{"compound": "Al(CH3CH(CH2)CH3)(CH3CH(CH3)O) adsorbed on Al-terminated γ-TiAl(110)", "method": "rev-vdW-DF2", "d_C–O of the adsorbed species [Å]": 1.46}
{"compound": "RhCl(CO)2 adsorbed on Al/Rh-terminated RhAl(110)", "method": "rev-vdW-DF2", "remark": "some starts fell apart, so it may be short-lived", "d_C–O of the adsorbed species [Å]": 1.18, "d_Rh–Cl of the adsorbed species [Å]": 2.58}
{"compound": "Al(dmap)(CH3) adsorbed on Al/Ni-terminated NiAl(110)", "system": "dmap: 1-dimethylamino-2-propoxide", "method": "rev-vdW-DF2", "d_C–O of the adsorbed species [Å]": 1.44, "d_Al–N of the adsorbed species [Å]": 2.16, "longest intra-adsorbate C-N bond length [Å]": 1.49}
{"compound": "CH3C(N)(O)N adsorbed on the Cu(111) surface", "method": "rev-vdW-DF2", "d_C–O of the adsorbed species [Å]": 1.44}
{"compound": "Al(dmap)(CH3)2 adsorbed on Al-terminated θ-CuAl2(001) precovered with 10.9 O per nm²", "system": "1.83 nm² cell, dmap: 1-dimethylamino-2-propoxide", "method": "rev-vdW-DF2", "remark": "the surface itself rearranges; the layer rearranges into a lower form than its reference", "d_C–O of the adsorbed species [Å]": 1.43, "longest intra-adsorbate C-N bond length [Å]": 1.52}
{"compound": "Mo(CH2CHCH2)Cp(CO) adsorbed on Mo(321)", "method": "rev-vdW-DF2", "d_C–O of the adsorbed species [Å]": 1.41}